First-principles data

* gaseous Te(NMe2)⁺, singlet, cation of: (dimethylamido)tellurium: ωB97X-D3(BJ) zero-point energy 2.256 eV
* gaseous GeH2(OH)⁻, singlet, anion of: dihydrido(hydroxo)germanium: ωB97X-D3(BJ) zero-point energy 0.702 eV, lowest harmonic wavenumber 298 cm-1, highest harmonic wavenumber 3899 cm-1
* gaseous Ti(NH2)4⁻, doublet, anion of: tetraamidotitanium: ωB97X-D3(BJ) zero-point energy 2.616 eV
* gaseous TaO2I, name: iododioxotantalum: ωB97X-D3(BJ) zero-point energy 0.176 eV
* gaseous B(CF3)⁻, doublet, anion of: (trifluoromethyl)boron: ωB97X-D3(BJ) zero-point energy 0.363 eV, lowest harmonic wavenumber 188 cm-1, highest harmonic wavenumber 1162 cm-1
* gaseous AlMe(nPr)⁻, singlet, anion of: methyl(propyl)aluminium: ωB97X-D3(BJ) zero-point energy 3.429 eV
* gaseous SeO(OH)⁺, singlet, cation of: hydroxooxoselenium: ωB97X-D3(BJ) zero-point energy 0.466 eV
* gaseous HfH4⁻, doublet, anion of: hafnium tetrahydride: ωB97X-D3(BJ) zero-point energy 0.503 eV, lowest harmonic wavenumber 391 cm-1, highest harmonic wavenumber 1547 cm-1
* gaseous GeMe(NH2), name: amido(methyl)germanium: ωB97X-D3(BJ) zero-point energy 1.680 eV, lowest harmonic wavenumber 39 cm-1, highest harmonic wavenumber 3702 cm-1
* gaseous Mo(C6H6)⁺, doublet, cation of: (benzene)molybdenum: ωB97X-D3(BJ) zero-point energy 2.805 eV
* gaseous GaCl(NH3)⁻, doublet, in loosely held pieces, anion of: amminechlorogallium: ωB97X-D3(BJ) (remark: the ion is at best metastable) zero-point energy 1.005 eV, lowest harmonic wavenumber 71 cm-1, highest harmonic wavenumber 3596 cm-1
* gaseous RhCl2Br⁺, quartet, cation of: bromodichlororhodium: ωB97X-D3(BJ) (remark: a ground state's spin is unsure) zero-point energy 0.097 eV